First-principles data

Task: estimate the r2SCAN+rVV10 result for Pb₂HgO₂Cl₂ in C2/m (+2.4% biaxial strain in the (010) plane) (remark: doubtful: two programs disagree under rev-vdW-DF2).
Answer: lattice parameter c 8.016 Å, smallest first-neighbour distance of mercury 2.065 Å and largest Hg–ligand distance in the first coordination shell 2.065 Å